Calculated properties

compound & symmetry & experimental value & theory & result \\
\hline
MnO6RhSm2 & P-1, triclinic & - & r²SCAN+U & mass per unit volume 7.82 g/cc \\
GePt3Sn5 & I-4m2, tetragonal & - & r2SCAN meta-GGA & mass per unit volume 10.53 g/cc; formation energy with respect to competing phases 36 meV atom⁻¹; E_coh per atom 4.53 eV atom⁻¹; DOS at the Fermi level 0.29 per eV per atom \\
Na3Pt5 & P4/mmm, tetragonal & - & r2SCAN meta-GGA & mass per unit volume 13.38 g/cc; E_coh per atom 4.04 eV atom⁻¹; DOS at the Fermi level 0.637 per eV per atom \\
CdMg2Te5Zn2 & I-4m2, tetragonal & - & r²SCAN+rVV10 & mass per unit volume 4.91 g/cc; formation energy with respect to competing phases 15 meV atom⁻¹; E_coh per atom 2.80 eV atom⁻¹ \\
Gd2O3 & R-3m, rhombohedral & Gd2O3 (body-centred cubic, Ia-3): density = 7.407 g/cm³ (288 K) & r2SCAN meta-GGA & mass per unit volume 8.46 g/cc; formation energy with respect to competing phases 92 meV atom⁻¹; E_coh per atom 6.94 eV atom⁻¹ \\
Mg2CdO3 & P-3m1 & - & r2SCAN meta-GGA & mass per unit volume 5.51 g/cc; formation energy with respect to competing phases 56 meV atom⁻¹; E_coh per atom 4.52 eV atom⁻¹ \\
ScPt2 & I41/amd & - & r2SCAN meta-GGA & mass per unit volume 14.78 g/cc; formation energy with respect to competing phases -27 meV atom⁻¹; E_coh per atom 6.33 eV atom⁻¹; DOS at the Fermi level 0.35 per eV per atom \\
Ca7MnO32TaW7 & P1, triclinic & - & r²SCAN+U+rVV10 & mass per unit volume 6.43 g/cc; formation energy with respect to competing phases 45 meV atom⁻¹ \\